Simulation summary

alpha-Al₂O₃, substitutional Cr impurity at the Al site, global-minimum configuration found for each charge state by DFT (r2SCAN) (remark: the supercell may bias an open shell's anisotropy; not checked against measurements) -> strain derivative of the formation energy in charge state 0 under tensile biaxial strain in the (001) plane -83 meV/%, strain coefficient of the formation energy for uniaxial stress along [100], tension positive, charge state q = 0 -29 meV/%
β-Ga₂O₃, substitutional Nb impurity at the Ga site, global-minimum configuration found for each charge state by hybrid DFT (HSE06) (remark: the supercell may bias an open shell's anisotropy; not checked against measurements) -> rate of change of the formation energy with equibiaxial tensile strain in (001), charge +1, Fermi level at the top of the valence band -111 meV/%, first derivative of the defect formation energy with respect to tensile strain, [100] uniaxial stress, q = +1, Fermi level pinned at the top of the valence band -3 meV/%
ZnGaInO₄ (P2/m, No. 10), O self-interstitial, no cation disorder, lowest-energy defect geometry at each charge by hybrid DFT (HSE06) (remark: the supercell may bias an open shell's anisotropy; not checked against measurements) -> rate of change of the formation energy with equibiaxial tensile strain in (001), charge +1, Fermi level at the top of the valence band 89 meV/%, first derivative of the defect formation energy with respect to tensile strain, [100] uniaxial stress, q = +1, Fermi level pinned at the top of the valence band 4 meV/%
monoclinic HfO2 (P21/c), W on Hf's site next to a vacancy of O, in its lowest form at each charge by DD-r²SCAN (remark: the supercell may bias an open shell's anisotropy; not checked against measurements) -> strain derivative of the formation energy in charge state 0 under tensile biaxial strain in the (001) plane 69 meV/%, strain coefficient of the formation energy for uniaxial stress along [100], tension positive, charge state q = 0 16 meV/%
monoclinic ZrO₂ (P2₁/c, No. 14), substitutional Cl impurity at the O site, global-minimum configuration found for each charge state by DFT (r2SCAN) (remark: the supercell may bias an open shell's anisotropy; not checked against measurements) -> strain derivative of the formation energy in charge state 0 under tensile biaxial strain in the (001) plane -232 meV/%, strain coefficient of the formation energy for uniaxial stress along [100], tension positive, charge state q = 0 -13 meV/%